DFT results

crystal; symmetry; case; method; remark; result; measured
orthorhombic hafnium niobium titanium oxide HfNbTi2O8; Pmmm; (001) in-plane biaxial strain of -1.2%; r2SCAN meta-GGA; -; "density of states within about 0.4 eV of the Fermi energy 0.412 states/eV per atom; E_strain 6.563 meV/atom; mean in-plane stress (negative in compression) -7.646 GPa"; -
trigonal ordered CuTe0.5Se0.5; P3m1; -; DFT (PBE); -; density of states within about 0.4 eV of the Fermi energy 0.394 states/eV per atom; -
MoGe2; Pnma; +1% uniaxial strain along [001]; r2SCAN meta-GGA; -; "density of states within about 0.4 eV of the Fermi energy 0.127 states/eV per atom; E_strain 1.499 meV/atom; longitudinal stress in uniaxial tension (+) or compression (−) 3.198 GPa"; -
orthorhombic hafnium tungsten nitride HfW7N8; Cmmm; in the unit cell of HfNb7N8; r2SCAN+rVV10; -; density of states within about 0.4 eV of the Fermi energy 0.482 states/eV per atom; -
In5GaAl2N6Sb2; Pm; -; DFT (PBEsol); -; density of states within about 0.4 eV of the Fermi energy 0.146 states/eV per atom; -
monoclinic tantalum niobium tungsten carbide TaNb2W3C5; Cm; -; MS2; -; density of states within about 0.4 eV of the Fermi energy 0.383 states/eV per atom; -
trigonal CGePb2; P3m1; -; vdW-DF; -; density of states within about 0.4 eV of the Fermi energy 0.427 states/eV per atom; -
Nb8CN7; C2/m; -; r2SCAN meta-GGA; -; density of states within about 0.4 eV of the Fermi energy 0.266 states/eV per atom; -
hexagonal Au-Cu-Sn compound Au2CuSn3; P63/mcm; (0001) in-plane biaxial strain of +2%; DFT (PBE); -; "density of states within about 0.4 eV of the Fermi energy 0.391 states/eV per atom; E_strain 7.660 meV/atom; mean in-plane stress (negative in compression) 2.525 GPa"; -
monoclinic ordered W0.5Mo1.5N; Cm; -; r2SCAN meta-GGA; -; density of states within about 0.4 eV of the Fermi energy 0.578 states/eV per atom; -
TaSi6C7; R3m; -; DFT (PBEsol); -; density of states within about 0.4 eV of the Fermi energy 0.160 states/eV per atom; -
hexagonal manganese platinum arsenide MnPtAs; P-62m; magnetic ordering: ferromagnetic; DFT-LDA; -; "density of states within about 0.4 eV of the Fermi energy 0.601 states/eV per atom; near-EF spin polarization -6.88 %; largest local magnetic moment (spin contribution) 3.509 μB"; -
monoclinic O7P2V; P21/c; -; RPBE; doubtful; "density of states within about 0.4 eV of the Fermi energy 0.294 states/eV per atom; near-EF spin polarization 99.89 %"; -
L12 MnPt3; -; ferromagnetic (110) sheets with alternating magnetization; DFT (PBEsol); -; "density of states within about 0.4 eV of the Fermi energy 0.841 states/eV per atom; largest local magnetic moment (spin contribution) 3.545 μB; ΔE vs. FM start 14.51 meV per Mn atom"; MnPt3 (Cu3Au type, Pm-3m): ordered moment = 3.6 μB (for Mn, 77 K, neutron diffraction and magnetization)
trigonal ordered TiMoSe0.5Te3.5; P3m1; in the unit cell of W2Mo2SeTe7; DFT (PBE); -; density of states within about 0.4 eV of the Fermi energy 0.555 states/eV per atom; -
trigonal S2Se6WZr3; P3m1; -; GFN1-xTB (tight binding); doubtful: it relaxed to a cell whose proportions differ from the given one's by over 8%; density of states within about 0.4 eV of the Fermi energy 0.420 states/eV per atom; -
Ga3N2P; P3m1; -2% biaxial strain in the (0001) plane; r2SCAN meta-GGA; -; density of states within about 0.4 eV of the Fermi energy 0.056 states/eV per atom; -
trigonal yttrium scandium nitride YSc2N3; P-3m1; (0001) in-plane biaxial strain of +0.5%; DFT (PBE); -; density of states within about 0.4 eV of the Fermi energy 0.037 states/eV per atom; -
tetragonal tungsten molybdenum iridium oxide WMoIrO9; P4mm; -; DFT-LDA; doubtful: the average over energy may be far from the value at the Fermi level itself, and can even change the other way; density of states within about 0.4 eV of the Fermi energy 0.309 states/eV per atom; -
monoclinic ordered Cu2Sn0.5Si0.5O4; P2/m; (001) in-plane biaxial strain of +3%; r2SCAN meta-GGA; doubtful: the average over energy may be far from the value at the Fermi level itself, and can even change the other way; density of states within about 0.4 eV of the Fermi energy 0.514 states/eV per atom; -
L10 MnPd; P4/mmm; -; DFT-LDA; -; "density of states within about 0.4 eV of the Fermi energy 0.556 states/eV per atom; largest local magnetic moment (spin contribution) 3.549 μB"; MnPd (CuAuI type, P4/mmm): ordered moment = 4.4 μB (for Mn, 298 K, neutron diffraction)
312 MAX phase C2GeTi3; -; 3 GPa; DFT (PBE); -; density of states within about 0.4 eV of the Fermi energy 0.308 states/eV per atom; -
hexagonal tin lead phosphide Sn3Pb3P8; P-6; 1 GPa; DFT-LDA; -; density of states within about 0.4 eV of the Fermi energy 0.503 states/eV per atom; -
cubic Te; Pm-3m; -; WC; -; density of states within about 0.4 eV of the Fermi energy 0.561 states/eV per atom; -